Computed values

With B3LYP-D4/C-PCM, we obtain for the transition state for aqueous cleavage of the Zr-O bond in the Zr(OH)3-OZr(OH)3 cluster model of ZrO2 by OH⁻ (1 further explicit water, etchant at 1 mol/L, hydrolysis; at this point: Zr-O breaks) a zirconium–oxygen separation along the bond to the leaving group of 3.259 Å and a modulus of the imaginary frequency ωi of 77 cm⁻¹.